According to B3LYP-D4/C-PCM with 12 explicit outer waters, [ScF₂(OH)(H₂O)₃] dissolved in water (six-coordinate octahedral, total spin 0) has a mean distance from scandium to the coordinated fluorine atoms of 1.956 Å, a Sc–O(H) bond length (avg.) of 2.019 Å, a mean bond length ⟨Sc–Ow⟩ of 2.273 Å, a no. of H-bonds donated to outer H₂O of 7 and a number of solute–outer water hydrogen bonds with the solute as acceptor of 6.